First-principles data

Task: estimate the DD-PBE0 on HSE06 geometries result for the C–vacancy pair (C_Ge–V_Ge) in diamond-cubic Ge (No. 227) (at the measured lattice, charge -2, spin 1, about Cs symmetry, nucleus: Ge with 4 Ge at 2.46 to 2.52 Å, 4.87 Å from the atom with the most spin, mean of 2 alike) (remark: the isotropic part lacks core polarization).
Answer: isotropic ⁷³Ge hyperfine coupling a -11.3 MHz and axial ⁷³Ge hyperfine coupling b (A∥ = a + 2b) -1.49 MHz